DyTaO4 (C2/c) by r²SCAN (remark: 4f moments left out) → magnetic moment 0.0 Bohr magnetons per atom
Ag$_6$Al$_2$Zr (I4/mmm, No. 139) by PBEsol → magnetic moment 0.0 Bohr magnetons per atom
F$_{24}$Mg$_{23}$N$_7$NaO (P4mm, No. 99) by HSE06 → calculated band gap E$_g$ 5.0 eV
O$_2$SeY$_2$ (I4/mmm, No. 139), N at the O position (N$_{\mathrm{O}}$) by the study of a defect (r2SCAN+rVV10, against HSE06's band edges, with one trapped carrier's self-interaction removed) → defect formation energy for a midgap Fermi level, minimized over the allowed atomic chemical potentials 0.96 eV
GaMg$_{12}$Se$_{16}$Zn$_3$ (R3m, No. 160) by HSEsol → calculated band gap E$_g$ 1.3 eV
CoNi$_4$Sc$_2$Sn$_5$Zr$_3$ (C2, No. 5) by r²SCAN → volume per atom 19 Å^3/atom
Ca$_{24}$CuMg$_7$O$_{32}$ (Fmmm, No. 69) by PBE0 → calculated density 3.49 g/cc, energy above the lowest-energy combination of other phases 90 meV/atom
portlandite (CaH$_2$O$_2$) by r2SCAN+rVV10 → energy cost of exfoliation per unit area (ΔE$_{exf}$) 29.2 meV/Å², exfoliation energy without dispersion correction 18.0 meV/Å²
Be$_2$N$_3$P (Cmc2$_1$, No. 36) by r2SCAN+rVV10 → calculated density 3.24 g/cc, cohesive energy E$_c$ 5.51 eV atom⁻¹
MgO$_6$TeTi (P321, No. 150) by HSE06 → calculated band gap E$_g$ 4.1 eV
NiRuW$_2$ (001) (I4/mmm, No. 139), no spin by r²SCAN → surface energy 3.3 J/m^2
Ba$_4$PdSe$_5$ (I4/m, No. 87) by HSE06 (remark: the magnetic order is undecided) → magnetic moment 0.0 Bohr magnetons per atom
As$_8$BiP$_{23}$Sn$_{16}$Zn$_{16}$ (P2, No. 3) by r2SCANh → magnetic moment 0.0 Bohr magnetons per atom
SiZr$_2$ (312) (I4/mcm, No. 140) by r2SCAN+rVV10 → surface energy 2.4 J/m^2
Li3VO4 (Pmn21), (230) surface by r2SCAN+U+rVV10 → surface energy 0.7 J/m^2
AlCsO$_4$RbTl (I-4, No. 82) by r²SCAN → calculated minimum direct energy gap 2.45 eV